Simulation summary

free-standing ZrO2 slab (parent phase: tetragonal P42/nmc, orientation: (110), cation layers: 6), reference cell for hkl: 3.6 × 3.6 × 5.2 Å, adsorbate loading per face: 1 NH3 per 26 Å²
functional: HSE06 on r²SCAN+rVV10 geometries
remark: not checked against measurements; it may have no barrier to the lower form; sensitive to the arrangement of H; only metastable
magnitude of the vacuum-level offset between the two faces: 0.06 eV
shift in bulk-based ionization potential from the bare-slab value (averaged over both surfaces): -1.43 eV

slab model of the monoclinic HfO2 (001) surface (P21/c, free-standing, 4 cation layers), after adsorption of 2 H2O per 26 Å² on each of the two surfaces
functional: LDA on r²SCAN+rVV10 geometries
remark: not checked against measurements; sensitive to the arrangement of H
magnitude of the vacuum-level offset between the two faces: 0.01 eV

slab model of the monoclinic Hf0.5Zr0.5O2 (100) surface (P21/c, free-standing, 6 cation layers), layered Hf/Zr ordering, 1 adsorbed NH3 per face, 27 Å² surface cell
functional: HSE06 on r²SCAN+rVV10 geometries
remark: not checked against measurements; sensitive to the arrangement of H
magnitude of the vacuum-level offset between the two faces: 0.00 eV
shift in bulk-based ionization potential from the bare-slab value (averaged over both surfaces): -2.04 eV

free-standing (001)-cut slab of Pbca TiO2 (brookite) containing 6 layers of metal atoms, reference cell for hkl: 9.2 × 5.4 × 5.1 Å, adsorbate loading per face: 5 H2O per 50 Å²
functional: PBEsol on r²SCAN+rVV10 geometries
remark: not checked against measurements; some molecules are loosely bound and turn easily; sensitive to the arrangement of H
magnitude of the vacuum-level offset between the two faces: 0.76 eV

freestanding (110)-oriented film of rocksalt MgO (Fm-3m, 10 cation layers thick), 2×2 slab, coverage of 5 HF per 50 Å² on each face
functional: r²SCAN on r²SCAN+rVV10 geometries
remark: not checked against measurements; some molecules are loosely bound and turn easily; sensitive to the arrangement of H
magnitude of the vacuum-level offset between the two faces: 0.02 eV